cluster of 4 Mn atoms on freestanding single-layer MoS2 with one S vacancy per 16 top-layer S sites (lowest form found, unreacted with the surface) was studied in r2SCAN+rVV10 (remark: this method missed its lab check; each separated part has a vacancy of its own; its magnetic state differs between methods; the flat form isn't level), where its energy gain per atom on clustering of isolated adatoms (positive if clustering is favourable) equals -1.09 eV and its splitting energy into 2-atom + 2-atom adsorbed clusters equals -1.01 eV.
An O atom (neighbours Zn at 1.95 Å (which has 3 O), Zn at 1.99 Å (4 O), Ga at 2.06 Å (5 O), Zn at 2.11 Å (5 O); 2.63 Å from the defect) at an O vacancy (charge +2; the missing O was bonded to 4 Zn; nearest metals Zn at 2.2 Å, Zn at 2.6 Å, Zn at 2.8 Å, Ga at 3.1 Å and Zn at 3.3 Å) in Ga-Zn-O in the amorphous phase (Ga:Zn at. ratio 1:2) was studied in r2SCAN with half a core hole (remark: such values missed their lab check; a learned potential made the glass; includes a lasting rearrangement of the glass), where its oxygen K-edge absorption threshold shift ΔE relative to the same atom in the absence of the defect equals -0.30 eV and its centre-of-gravity shift of the O K-edge absorption spectrum with respect to the same atom in the defect-free cell equals -0.27 eV.
Within ωB97M-V//r2SCAN+rVV10, N2 adsorbed on bare bixbyite In2O3(111) (coverage 0.56 per nm², intact) is found to have a binding energy to the surface (negative if bound) of -0.24 eV.
The complex formed by an O interstitial and substitutional S in diamond-cubic Ge in Fd-3m, No. 227 (in its lowest form at each charge) was studied in DFT-HSE06, where its lowest principal elastic dipole moment at charge +1 and EF = Ev (positive sign: defect expands the lattice) equals 0.8 eV, its P2 (principal elastic dipole components ordered P1 ≤ P2 ≤ P3, positive = expansive), q = +1, EF = E_VBM equals 7.2 eV and its largest eigenvalue of the defect force-dipole tensor at charge +1, with the Fermi level at the valence band edge (positive when the defect expands the lattice) equals 16.1 eV.
Within DFT (LDA), neodymium-doped ZrO2, monoclinic P21/c polymorph, 6.25% cation-site substitution, 1.56% of O sites vacant as compensation (clamped to the polar phase's (001) plane at -2% biaxial strain, in its own lowest orientation, one quasi-random Zr30Nd2O63 cell) (remark: not checked against measurements) is found to have a minimum pseudocubic lattice parameter of 4.938 Å, an intermediate pseudocubic lattice parameter of 5.129 Å and a length of the longest pseudocubic cell edge of 5.326 Å.
Within RPBE, Sb-doped Σ7 (321)[-111] symmetric tilt grain boundary in bcc Mo (one solute atom per 0.93 nm²) (remark: only its sign in r2SCAN was checked against measurements) is found to have a solute-induced change in the work of separation per solute atom in the Rice-Wang model, lowest-energy site on either fracture surface (negative = embrittling) of -2.22 eV.
An ordered monolayer of the thiol C11H25NS (R-SH → RS* + ½ H2, R = 11-aminoundecyl) on (111) face of bare platinum (3.75 molecules per nm², 1 per cell) was studied in rev-vdW-DF2 (remark: not checked against measurements), where its ΔE_rxn per molecule (vs uncoated surface + gas, negative if favourable) equals -2.58 eV, its reaction energy per unit area relative to the uncoated surface and gas-phase molecules (negative = favorable) equals -9.7 eV/nm² and its bare-substrate work function equals 5.97 eV.
A Zr-site vacancy in ZrSiO4 in I41/amd, No. 141 (charge -1, spin 1/2, about C1 symmetry, nucleus: O with 1 Si at 1.70 Å and 1 Zr at 2.38 Å, with the most spin) was studied in r2SCAN on HSE06 geometries (remark: this charge is never the stable one; the state is in doubt; in a test radical the isotropic part was over 25% off the all-electron value), where its ¹⁷O hyperfine coupling (Axx + Ayy + Azz)/3 equals -87.9 MHz and its uniaxial hyperfine constant b of the oxygen-17 nucleus (A∥ = a + 2b) equals -120 MHz.